Calculations on the reaction B(CH3)3(g) → B(CH3)2* + CH3* (dissociative adsorption) at the two atoms of one dimer (bare Si and bare Si) on otherwise Cl-covered Si(001)-2×1 (2.36 nm² cell) with HSE06-D3(BJ)//r2SCAN+rVV10 (remark: its k-points omit Γ, so the gap may be too wide) yield a calculated gap of the thin slab with its surface states (before the step) of 1.56 eV, a highest occupied level of the slab (before the step, relative to vacuum) of -6.31 eV, a lowest unoccupied level of the slab (before the step, relative to vacuum) of -4.75 eV, a calculated gap of the thin slab with its surface states (at the transition state) of 1.82 eV and a calculated gap of the thin slab with its surface states (with the products adsorbed) of 2.29 eV.
Calculations on the etch step (*N)3SiF + HF(g) → (*N)2SiF2 + *NH (HF breaking the Si-N back bond, with a neighbouring group of the surface as the proton's relay) on β-Si3N4(10-10) surface with 4.5 NH2 groups and 4.5 NH groups per nm² (1.32 nm² supercell) with HSE06-D3(BJ)//r2SCAN+rVV10 yield a calculated gap of the thin slab with its surface states (before the step) of 4.85 eV, a highest occupied level of the slab (before the step, relative to vacuum) of -5.67 eV, a lowest unoccupied level of the slab (before the step, relative to vacuum) of -0.82 eV and a calculated gap of the thin slab with its surface states (with the products adsorbed) of 4.80 eV.